Within vdW-DF3-opt1, ordered Sb1.5P3As0.5Ga2 (R3m) is found to have a density of states within about 0.4 eV of the Fermi energy of 0.314 states/eV per atom.

Within PBEsol, Co2 La2 Mg1 (Cmmm) (spins ferromagnetic) is found to have a density of states within about 0.4 eV of the Fermi energy of 1.133 states/eV per atom, a spin polarization around the Fermi energy of -23.50 % and a maximum local spin moment of 0.845 Bohr magnetons.